At the r²SCAN level, Cu3MnNi4 (space group Fmm2) shows a heat of formation of -0.02 eV atom⁻¹.